Calculated properties

NiSr2Si3 in Fmmm, No. 69; r2SCAN; occupation n_3d per Ni atom: 9.0; nickel 3d band centre (filled states only, Fermi level at zero): -1.64 eV; occupation n_3p per Si atom: 3.4; silicon 3p band centre (filled states only, Fermi level at zero): -2.60 eV